{"compound": "amorphous InGaZnO4 (cooled at 3 K/ps)", "system": "96 O atoms, defect-free, quenched sample 5", "method": "r²SCAN with semicore states", "remark": "such values missed their lab check; a learned potential made the glass", "overall mean magnitude of the ¹⁷O NMR quadrupolar coupling C_Q [MHz]": 3.76, "⟨abs(C_Q)⟩ of ¹⁷O over the 50 sites with 3 metal–O bonds each [MHz]": 4.56, "⟨abs(C_Q)⟩ of ¹⁷O over the 45 sites with 4 metal–O bonds each [MHz]": 2.90}
{"compound": "non-crystalline In2O3", "system": "108 O atoms, defect-free, quenched sample 3", "method": "HSE06 on r²SCAN geometries", "remark": "such values missed their lab check; a learned potential made the glass", "overall mean magnitude of the ¹⁷O NMR quadrupolar coupling C_Q [MHz]": 3.28, "⟨abs(C_Q)⟩ of ¹⁷O over the 40 sites with 3 metal–O bonds each [MHz]": 4.59, "⟨abs(C_Q)⟩ of ¹⁷O over the 67 sites with 4 metal–O bonds each [MHz]": 2.50}
{"compound": "a-In–Ga–Zn–O with cation ratio In:Ga:Zn = 4:2:3", "system": "96 O atoms, defect-free, quenched sample 4", "method": "LAK on r²SCAN geometries", "remark": "such values missed their lab check; a learned potential made the glass", "overall mean magnitude of the ¹⁷O NMR quadrupolar coupling C_Q [MHz]": 3.11, "⟨abs(C_Q)⟩ of ¹⁷O over the 35 sites with 3 metal–O bonds each [MHz]": 4.34, "⟨abs(C_Q)⟩ of ¹⁷O over the 59 sites with 4 metal–O bonds each [MHz]": 2.34}
{"compound": "non-crystalline Ga2O3", "system": "108 O atoms, defect-free, quenched sample 4", "method": "r2SCAN", "remark": "such values missed their lab check; a learned potential made the glass", "overall mean magnitude of the ¹⁷O NMR quadrupolar coupling C_Q [MHz]": 5.18, "⟨abs(C_Q)⟩ of ¹⁷O over the 97 sites with 3 metal–O bonds each [MHz]": 5.42, "⟨abs(C_Q)⟩ of ¹⁷O over the 9 sites with 4 metal–O bonds each [MHz]": 2.57}
{"compound": "a-In–Ga–Zn–O with cation ratio In:Ga:Zn = 3:2:1", "system": "102 O atoms, defect-free, quenched sample 1", "method": "LAK on r²SCAN geometries", "remark": "such values missed their lab check; a learned potential made the glass", "overall mean magnitude of the ¹⁷O NMR quadrupolar coupling C_Q [MHz]": 3.45, "⟨abs(C_Q)⟩ of ¹⁷O over the 51 sites with 3 metal–O bonds each [MHz]": 4.35, "⟨abs(C_Q)⟩ of ¹⁷O over the 50 sites with 4 metal–O bonds each [MHz]": 2.51}
{"compound": "In-Zn-O in the amorphous phase (In:Zn at. ratio 1:3)", "system": "81 O atoms, defect-free, quenched sample 1", "method": "r2SCAN", "remark": "such values missed their lab check; a learned potential made the glass", "overall mean magnitude of the ¹⁷O NMR quadrupolar coupling C_Q [MHz]": 2.58, "⟨abs(C_Q)⟩ of ¹⁷O over the 7 sites with 3 metal–O bonds each [MHz]": 3.75, "⟨abs(C_Q)⟩ of ¹⁷O over the 73 sites with 4 metal–O bonds each [MHz]": 2.48}
{"compound": "a-In–Ga–Zn–O with cation ratio In:Ga:Zn = 5:1:6", "system": "90 O atoms, defect-free, quenched sample 3", "method": "LAK on r²SCAN geometries", "remark": "such values missed their lab check; a learned potential made the glass", "overall mean magnitude of the ¹⁷O NMR quadrupolar coupling C_Q [MHz]": 2.81, "⟨abs(C_Q)⟩ of ¹⁷O over the 24 sites with 3 metal–O bonds each [MHz]": 3.98, "⟨abs(C_Q)⟩ of ¹⁷O over the 65 sites with 4 metal–O bonds each [MHz]": 2.41}
{"compound": "a-In–Ga–Zn–O with cation ratio In:Ga:Zn = 2:2:1", "system": "98 O atoms, defect-free, quenched sample 6", "method": "HSE06 on r²SCAN geometries", "remark": "such values missed their lab check; a learned potential made the glass", "overall mean magnitude of the ¹⁷O NMR quadrupolar coupling C_Q [MHz]": 4.30, "⟨abs(C_Q)⟩ of ¹⁷O over the 60 sites with 3 metal–O bonds each [MHz]": 4.94, "⟨abs(C_Q)⟩ of ¹⁷O over the 38 sites with 4 metal–O bonds each [MHz]": 3.29}
{"compound": "amorphous In-Ga oxide (In:Ga = 1:2)", "system": "108 O atoms, defect-free, quenched sample 1", "method": "LAK on r²SCAN geometries", "remark": "such values missed their lab check; a learned potential made the glass", "overall mean magnitude of the ¹⁷O NMR quadrupolar coupling C_Q [MHz]": 4.06, "⟨abs(C_Q)⟩ of ¹⁷O over the 76 sites with 3 metal–O bonds each [MHz]": 4.74, "⟨abs(C_Q)⟩ of ¹⁷O over the 32 sites with 4 metal–O bonds each [MHz]": 2.43}
{"compound": "a-In–Ga–Zn–O with cation ratio In:Ga:Zn = 2:1:1", "system": "99 O atoms, defect-free, quenched sample 5", "method": "HSE06 on r²SCAN geometries", "remark": "such values missed their lab check; a learned potential made the glass", "overall mean magnitude of the ¹⁷O NMR quadrupolar coupling C_Q [MHz]": 3.96, "⟨abs(C_Q)⟩ of ¹⁷O over the 56 sites with 3 metal–O bonds each [MHz]": 5.00, "⟨abs(C_Q)⟩ of ¹⁷O over the 42 sites with 4 metal–O bonds each [MHz]": 2.52}
{"compound": "In-Zn-O in the amorphous phase (In:Zn at. ratio 2:1)", "system": "96 O atoms, defect-free, quenched sample 1", "method": "r2SCAN", "remark": "such values missed their lab check; a learned potential made the glass", "overall mean magnitude of the ¹⁷O NMR quadrupolar coupling C_Q [MHz]": 2.73, "⟨abs(C_Q)⟩ of ¹⁷O over the 24 sites with 3 metal–O bonds each [MHz]": 4.34, "⟨abs(C_Q)⟩ of ¹⁷O over the 67 sites with 4 metal–O bonds each [MHz]": 2.24, "⟨abs(C_Q)⟩ of ¹⁷O over the 5 sites with 5 metal–O bonds each [MHz]": 1.56}
{"compound": "Ga-Zn-O in the amorphous phase (Ga:Zn at. ratio 5:1)", "system": "102 O atoms, defect-free, quenched sample 1", "method": "r2SCAN", "remark": "such values missed their lab check; a learned potential made the glass", "overall mean magnitude of the ¹⁷O NMR quadrupolar coupling C_Q [MHz]": 4.79, "⟨abs(C_Q)⟩ of ¹⁷O over the 80 sites with 3 metal–O bonds each [MHz]": 5.34, "⟨abs(C_Q)⟩ of ¹⁷O over the 20 sites with 4 metal–O bonds each [MHz]": 2.58}
{"compound": "a-In–Ga–Zn–O with cation ratio In:Ga:Zn = 5:1:3", "system": "96 O atoms, defect-free, quenched sample 2", "method": "HSE06 on r²SCAN geometries", "remark": "such values missed their lab check; a learned potential made the glass", "overall mean magnitude of the ¹⁷O NMR quadrupolar coupling C_Q [MHz]": 3.26, "⟨abs(C_Q)⟩ of ¹⁷O over the 31 sites with 3 metal–O bonds each [MHz]": 4.79, "⟨abs(C_Q)⟩ of ¹⁷O over the 61 sites with 4 metal–O bonds each [MHz]": 2.58, "⟨abs(C_Q)⟩ of ¹⁷O over the 4 sites with 5 metal–O bonds each [MHz]": 1.82}
{"compound": "In-Zn-O in the amorphous phase (In:Zn at. ratio 1:5)", "system": "78 O atoms, defect-free, quenched sample 1", "method": "r²SCAN with semicore states", "remark": "such values missed their lab check; a learned potential made the glass", "overall mean magnitude of the ¹⁷O NMR quadrupolar coupling C_Q [MHz]": 2.39, "⟨abs(C_Q)⟩ of ¹⁷O over the 6 sites with 3 metal–O bonds each [MHz]": 3.70, "⟨abs(C_Q)⟩ of ¹⁷O over the 67 sites with 4 metal–O bonds each [MHz]": 2.31, "⟨abs(C_Q)⟩ of ¹⁷O over the 5 sites with 5 metal–O bonds each [MHz]": 1.93}
{"compound": "a-In–Ga–Zn–O with cation ratio In:Ga:Zn = 1:1:4", "system": "84 O atoms, defect-free, quenched sample 2", "method": "HSE06 on r²SCAN geometries", "remark": "such values missed their lab check; a learned potential made the glass", "overall mean magnitude of the ¹⁷O NMR quadrupolar coupling C_Q [MHz]": 3.09, "⟨abs(C_Q)⟩ of ¹⁷O over the 22 sites with 3 metal–O bonds each [MHz]": 4.55, "⟨abs(C_Q)⟩ of ¹⁷O over the 62 sites with 4 metal–O bonds each [MHz]": 2.57}
{"compound": "amorphous In-Ga-Zn oxide (In:Ga:Zn = 10:1:1)", "system": "defect-free", "method": "HSE06 on r²SCAN geometries", "remark": "such values missed their lab check; a learned potential made the glass", "mean absolute ¹⁷O quadrupolar coupling constant C_Q averaged over 4 quenched samples [MHz]": 3.21, "minimum over 4 quenched structures of the average absolute quadrupolar coupling C_Q for ¹⁷O [MHz]": 3.09, "mean ¹⁷O QCC magnitude (C_Q, highest of 4 quenched configurations) [MHz]": 3.32, "scatter (1σ) of the mean size of the quadrupole coupling C_Q of ¹⁷O (over 4 quenched samples) [MHz]": 0.09, "mean size of the quadrupole coupling C_Q of ⁶⁷Zn (mean over 4 quenched samples) [MHz]": 21.7, "mean size of the quadrupole coupling C_Q of ⁶⁷Zn (lowest of 4 quenched samples) [MHz]": 16.3}
{"compound": "a-In–Ga–Zn–O with cation ratio In:Ga:Zn = 1:3:2", "system": "defect-free", "method": "LAK on r²SCAN geometries", "remark": "such values missed their lab check; a learned potential made the glass", "mean absolute ¹⁷O quadrupolar coupling constant C_Q averaged over 6 quenched samples [MHz]": 3.94, "minimum over 6 quenched structures of the average absolute quadrupolar coupling C_Q for ¹⁷O [MHz]": 3.66, "mean ¹⁷O QCC magnitude (C_Q, highest of 6 quenched configurations) [MHz]": 4.13, "scatter (1σ) of the mean size of the quadrupole coupling C_Q of ¹⁷O (over 6 quenched samples) [MHz]": 0.16, "mean size of the quadrupole coupling C_Q of ⁶⁷Zn (mean over 6 quenched samples) [MHz]": 22.3, "mean size of the quadrupole coupling C_Q of ⁶⁷Zn (lowest of 6 quenched samples) [MHz]": 20.3}
{"compound": "In-Zn-O in the amorphous phase (In:Zn at. ratio 1:1)", "system": "90 O atoms, defect-free, quenched sample 4", "method": "r2SCAN", "remark": "such values missed their lab check; a learned potential made the glass", "overall mean magnitude of the ¹⁷O NMR quadrupolar coupling C_Q [MHz]": 2.56, "⟨abs(C_Q)⟩ of ¹⁷O over the 13 sites with 3 metal–O bonds each [MHz]": 4.14, "⟨abs(C_Q)⟩ of ¹⁷O over the 73 sites with 4 metal–O bonds each [MHz]": 2.30, "⟨abs(C_Q)⟩ of ¹⁷O over the 4 sites with 5 metal–O bonds each [MHz]": 2.27}
{"compound": "amorphous In-Ga-Zn oxide (In:Ga:Zn = 1:1:2)", "system": "90 O atoms, defect-free, quenched sample 4", "method": "r²SCAN with semicore states", "remark": "such values missed their lab check; a learned potential made the glass", "overall mean magnitude of the ¹⁷O NMR quadrupolar coupling C_Q [MHz]": 3.53, "⟨abs(C_Q)⟩ of ¹⁷O over the 37 sites with 3 metal–O bonds each [MHz]": 4.54, "⟨abs(C_Q)⟩ of ¹⁷O over the 53 sites with 4 metal–O bonds each [MHz]": 2.83}
{"compound": "In-Ga-O in the amorphous phase (In:Ga at. ratio 1:1)", "system": "108 O atoms, defect-free, quenched sample 2", "method": "r²SCAN with semicore states", "remark": "such values missed their lab check; a learned potential made the glass", "overall mean magnitude of the ¹⁷O NMR quadrupolar coupling C_Q [MHz]": 4.03, "⟨abs(C_Q)⟩ of ¹⁷O over the 64 sites with 3 metal–O bonds each [MHz]": 4.99, "⟨abs(C_Q)⟩ of ¹⁷O over the 44 sites with 4 metal–O bonds each [MHz]": 2.65}
{"compound": "Ga-Zn-O in the amorphous phase (Ga:Zn at. ratio 2:1)", "system": "96 O atoms, defect-free, quenched sample 1", "method": "HSE06 on r²SCAN geometries", "remark": "such values missed their lab check; a learned potential made the glass", "overall mean magnitude of the ¹⁷O NMR quadrupolar coupling C_Q [MHz]": 4.92, "⟨abs(C_Q)⟩ of ¹⁷O over the 78 sites with 3 metal–O bonds each [MHz]": 5.30, "⟨abs(C_Q)⟩ of ¹⁷O over the 17 sites with 4 metal–O bonds each [MHz]": 3.14}
{"compound": "amorphous In-Ga-Zn oxide (In:Ga:Zn = 2:1:2)", "system": "91 O atoms, defect-free, quenched sample 3", "method": "LAK on r²SCAN geometries", "remark": "such values missed their lab check; a learned potential made the glass", "overall mean magnitude of the ¹⁷O NMR quadrupolar coupling C_Q [MHz]": 2.93, "⟨abs(C_Q)⟩ of ¹⁷O over the 28 sites with 3 metal–O bonds each [MHz]": 4.15, "⟨abs(C_Q)⟩ of ¹⁷O over the 62 sites with 4 metal–O bonds each [MHz]": 2.39}
{"compound": "a-In–Ga–Zn–O with cation ratio In:Ga:Zn = 1:2:1", "system": "99 O atoms, defect-free, quenched sample 1", "method": "LAK on r²SCAN geometries", "remark": "such values missed their lab check; a learned potential made the glass", "overall mean magnitude of the ¹⁷O NMR quadrupolar coupling C_Q [MHz]": 3.74, "⟨abs(C_Q)⟩ of ¹⁷O over the 57 sites with 3 metal–O bonds each [MHz]": 4.65, "⟨abs(C_Q)⟩ of ¹⁷O over the 42 sites with 4 metal–O bonds each [MHz]": 2.50}
{"compound": "a-In–Ga–Zn–O with cation ratio In:Ga:Zn = 3:1:2", "system": "defect-free", "method": "r2SCAN", "remark": "such values missed their lab check; a learned potential made the glass", "mean absolute ¹⁷O quadrupolar coupling constant C_Q averaged over 7 quenched samples [MHz]": 3.23, "minimum over 7 quenched structures of the average absolute quadrupolar coupling C_Q for ¹⁷O [MHz]": 2.95, "mean ¹⁷O QCC magnitude (C_Q, highest of 7 quenched configurations) [MHz]": 3.49, "scatter (1σ) of the mean size of the quadrupole coupling C_Q of ¹⁷O (over 7 quenched samples) [MHz]": 0.18, "mean size of the quadrupole coupling C_Q of ⁶⁷Zn (mean over 7 quenched samples) [MHz]": 20.2, "mean size of the quadrupole coupling C_Q of ⁶⁷Zn (lowest of 7 quenched samples) [MHz]": 18.0}